Simulation summary

Task: estimate the r2SCAN meta-GGA result for NaBiSiS4 (P4/nnc).
Answer: incompressibility 15 GPa

Task: estimate the r2SCAN meta-GGA result for Al4Fe16Ti5Si3 (No. 71).
Answer: incompressibility 171 GPa

Q: What does r2SCAN meta-GGA give for Ba2C6F3 (No. 164)?
A: The cell volume per atom is 13 Å³/atom.

Q: What does rev-vdW-DF2 give for Bi4GeSe7 (P-3m1)?
A: The magnetization M is 0.0 μ_B/atom.